Simulation summary

r2SCAN predicts that Nb3V7O20 [Cm] has a bulk modulus of 220 GPa. r2SCAN gives calcium metagermanate wollastonite a bulk modulus of 88 GPa. When CaGeO3 (P-1) is measured, the bulk modulus is 82 GPa (wollastonite). r2SCAN+rVV10 gives Ba3In2Sn2Br2 [P63/mmc] a bulk modulus of 33 GPa. r2SCAN+U gives Mo5O12 [Ia-3d] a bulk modulus of 46 GPa.